First-principles data

- gas-phase reaction Pt(CH2CHCH2)2 → PtH(CH2CHCH2) + CH2CCH2: PBE0-D3(BJ) (remark: the same calculation in ωB97M-V missed its lab check on main-group barriers; the saddle lies below the separated products; a bond opens before this saddle, over an unknown barrier) activation enthalpy at 298 K (one step) 129.6 kJ/mol, activation entropy at 298 K and 1 bar (one step) 18 J/(mol K)
- reaction MoBr(CO)₃(g) + e⁻ → Mo(CO)₃(g) + Br⁻(g): B2GP-PLYP-D3(BJ)//ωB97X-D3(BJ) (remark: not checked against measurements) thermochemical threshold energy at 0 K -0.24 eV
- the gas-phase dissociative ionization e⁻ + TeHF → TeH⁺ + F + 2 e⁻: B2GP-PLYP-D3(BJ)//ωB97X-D3(BJ) (remark: not checked against measurements) thermochemical threshold energy at 0 K 12.30 eV
- Ga₂O₃ in the amorphous state, Ga atom (neighbours O at 1.78, 1.80, 1.84 and 1.88 Å; nearest metal Ga at 3.01 Å; 2.28 Å from the defect) at an O vacancy (charge +1; the missing O was bonded to 3 Ga; nearest metals Ga at 1.5 Å, Ga at 1.8 Å, Ga at 2.3 Å, Ga at 3.2 Å and Ga at 3.3 Å): r²SCAN (remark: not checked against measurements; a learned potential made the glass; this method's Ga and In couplings were 30 to 70% too small in two measured radicals; the isotropic part lacks core polarization; this form is never the stable one in HSE06) isotropic ⁶⁹Ga hyperfine coupling -30.0 MHz, principal ⁶⁹Ga hyperfine value (smallest in size) -29.0 MHz, principal ⁶⁹Ga hyperfine value (middle in size) -30.2 MHz, principal ⁶⁹Ga hyperfine value (largest in size) -30.8 MHz
- CH₃N(CH₂)CH₂CH₂N(CH₃)CH₃(ads) → CH₃N(CH₃)CH₂CH₂NCH₃(ads) + CH₂(ads) on CoSi₂(111) with Si termination: rev-vdW-DF2 C-N distance in the transition state (breaking bond) 2.10 Å, magnitude of the transition state's imaginary frequency (rigid slab) 335 cm-1, net Bader charge on the adsorbate in the transition state -0.82 e, zero-point correction to the forward barrier -0.10 eV
- the gas-phase dissociative electron attachment e⁻ + CHFBrI → CHFI + Br⁻: CCSD(T)//ωB97X-D3(BJ) (remark: not checked against measurements) thermochemical threshold energy at 0 K -0.54 eV
- AlN in the amorphous state, reaction Al-N + NH3 → Al-NH2 + H-N of one molecule with one Al-N bond, lowest found in a search over such bonds: r2SCAN on r2SCAN+rVV10 geometries (remark: barely checked against measurements; a learned potential made the glass; probably about 0.2 eV too low, to judge by coupled cluster on molecules; the search is unsure in glasses with a metal; the molecule may have easier ways to react; the attacked bond doesn't fully break) transition-state energy (relative to the free gas and the empty glass) 0.33 eV
- In₂O₃ in the amorphous state, O atom (bonded to 3 In; to 4 In without the defect; 2.65 Å from the defect) at an O vacancy holding two H (charge +2; as one H on metal and a hydroxyl; the missing O was bonded to 4 In; nearest metals In at 2.1 Å, In at 2.5 Å, In at 2.8 Å, In at 2.9 Å and In at 3.5 Å): LAK on r2SCAN geometries (remark: such values missed their lab check; a learned potential made the glass) quadrupole coupling C_Q of ¹⁷O 4.44 MHz
- amorphous In-Ga oxide (In:Ga = 1:5), O atom (bonded to 1 In and 2 Ga; 3.23 Å from the defect) at an O vacancy holding one H (charge -1; as H on metal; the missing O was bonded to 1 In and 2 Ga; nearest metals Ga at 1.9 Å, In at 2.0 Å, Ga at 2.4 Å, Ga at 3.4 Å and Ga at 3.6 Å): r²SCAN (remark: not checked against measurements; a learned potential made the glass; metals trap two of the electrons, and in HSE06 such forms are almost never as stable as charge +1; without the cell's charged background, about 0.2 eV higher per unit of positive charge; with the core hole its sign may differ) initial-state O 1s binding-energy shift (relative to its element's mean in the defect-free film) -0.21 eV, initial-state O 1s binding-energy shift (relative to the same atom without the defect) -0.24 eV
- H atom loss from gaseous HfH₂F₂ to form HfHF₂: PBE0-D3(BJ)//ωB97X-D3(BJ) (remark: not checked against measurements) bond dissociation energy at 0 K 3.29 eV
- InGaZnO₄ (amorphous, low density, 4.75 g/cm³), In atom (bonded to 5 O at 2.08 to 2.31 Å), defect-free, quenched sample 1: HSE06 on r2SCAN geometries (remark: such values missed their lab check, which had only other elements; a learned potential made the glass) quadrupole coupling C_Q of ¹¹⁵In -193 MHz
- wurtzite Al₀.₈₃Sc₀.₁₇N with 12.5% Y on the cation sublattice, stress-free, one quasi-random Al34Sc8Y6N48 cell, single domain: r2SCAN+rVV10 (remark: not checked against measurements) elastic constant C11 291 GPa, elastic constant C12 148 GPa, elastic constant C13 127 GPa, elastic constant C33 230 GPa, elastic constant C44 96 GPa